DFT results

Calculations on a surface Y atom (bonded to 5 O, and to O of the adsorbate; 1.5 Å below the adsorbate-free surface's top heavy atom; one of 2 alike) beside reacted hexafluoroacetylacetone (enol) (split into C5HF6O2 (on Y) and H (on O)) on hydroxylated bixbyite Y₂O₃(111) surface with 3.1 bridging OH groups per nm² (surface concentration Γ = 0.52 nm⁻²) with HSE06 ΔSCF on r2SCAN+rVV10 geometries (remark: its lab check passed, but had no case like this; other products may be lower; less sure for a transition metal in a compound) yield an Y 3d5/2 binding energy shift relative to the substrate peak of 0.34 eV.